DFT results

Task: estimate the HSE06 on r²SCAN geometries result for an O atom (neighbours Ga at 1.82 Å (which has 3 O), Zn at 1.92 Å (4 O), In at 2.24 Å (6 O); 1.96 Å from the defect) at an O vacancy (charge +1; the missing O was bonded to 1 Ga and 2 Zn; nearest metals Ga at 1.5 Å, Zn at 1.8 Å, Zn at 2.1 Å, Zn at 3.4 Å and Ga at 3.6 Å) in amorphous InGaZnO4 of low density (5.24 g/cm³) (remark: not checked against measurements; a learned potential made the glass; this form is never the stable one in HSE06).
Answer: Fermi contact coupling A_iso of ¹⁷O -48.8 MHz, smallest-magnitude ¹⁷O A-tensor principal component -35.6 MHz, ¹⁷O hyperfine tensor eigenvalue of second-largest magnitude -36.2 MHz and principal ¹⁷O HFCC (largest in magnitude) -74.7 MHz